* cubic IrO2 (iridium oxide) (#205), Pd_Ir, substituted fraction x = 1/16: DFT (r2SCAN) unit cell dimension a 4.883 angstrom, mean dopant–neighbour distance over the 6 closest atoms 2.050 angstrom, ΔV/V (per-atom volumes) 0.104 %
* ZrTiZnGa (I-4m2), V substituting for Zr, 1 in 8: DFT (r2SCAN) unit cell dimension a 4.140 angstrom, unit cell dimension c 7.748 angstrom, mean dopant–neighbour distance over the 12 closest atoms 2.774 angstrom, ΔV/V (per-atom volumes) -1.839 %
* α-gallium oxide (#167), Sc_Ga, substituted fraction x = 1/16: DFT (r2SCAN) unit cell dimension a 5.006 angstrom, unit cell dimension c 13.51 angstrom, mean dopant–neighbour distance over the 6 closest atoms 2.086 angstrom, ΔV/V (per-atom volumes) 1.351 %
* orthorhombic lanthanum gold gallium silicide (La2Au4GaSi3) (#21), In_Si (4-fold site), substituted fraction x = 1/9: DFT (r2SCAN) unit cell dimension a 6.190 angstrom, b-axis length 6.191 angstrom, unit cell dimension c 10.57 angstrom, mean dopant–neighbour distance over the 4 closest atoms 2.758 angstrom, ΔV/V (per-atom volumes) 1.687 %